Calculated properties

r2SCAN predicts that CdHg₂S₄Zn (#121) has an energy cost of the most favourable interchange of two atoms of different species of -0.01 eV. r2SCAN gives AlCoFe₆ (#160) (elements: metals) an energy cost of the most favourable interchange of two atoms of different species of -0.07 eV. r2SCAN gives GeSc₂Se (#141) (elements: metals) (remark: another defect is cheaper) an energy cost of the most favourable interchange of two atoms of different species of 7.93 eV. r2SCAN predicts that chalcopyrite silver indium sulfide (#122) has an energy cost of the most favourable interchange of two atoms of different species of 1.24 eV. HSE06 gives Ca₂O₈Ti₃ (#12) an energy cost of the most favourable interchange of two atoms of different species of 2.59 eV. r2SCAN+rVV10 predicts that Sr2Pd2Bi3 (C2/m) (elements: metals) has an energy cost of the most favourable interchange of two atoms of different species of 0.59 eV. r2SCAN gives Fe5GeB2 (I4/mcm) an energy cost of the most favourable interchange of two atoms of different species of 1.85 eV. r2SCAN predicts that Fe₄Zn (#69) has an energy cost of the most favourable interchange of two atoms of different species of 0.31 eV. r2SCAN gives MoSi2-type FeAl2 (I4/mmm) an energy cost of the most favourable interchange of two atoms of different species of 1.99 eV. r2SCAN predicts that MnGe (manganese monogermanide) (#198) has an energy cost of the most favourable interchange of two atoms of different species of 1.64 eV. r2SCAN predicts that Cd₂Zn (#225) has an energy cost of the most favourable interchange of two atoms of different species of 0.24 eV. HSE06 gives KCuHfS3 (Cmcm) an energy cost of the most favourable interchange of two atoms of different species of 2.11 eV.